- a Ge dangling bond (backed by two Si and one Ge) near the interface of SiO2 on relaxed Si0.25Ge0.75(001), 0.9 Å into the Si0.25Ge0.75 from interface 1, total charge 0, reaction: Ge-H + HF → Ge-F + H2: r2SCAN+rVV10 (remark: one path at one site in one model; an end point may not be fully relaxed; not checked against measurements) initial state (IS) energy with the noninteracting neutral passivated defect and HF gas molecule as the reference -0.41 eV, ETS − [E(neutral passivated site) + E(HF, gas)] 1.33 eV, ΔE of the final state (reference: passivated site alone at q = 0 and free HF) 0.42 eV, asymptotic reaction energy (separated reactants to separated products) -0.45 eV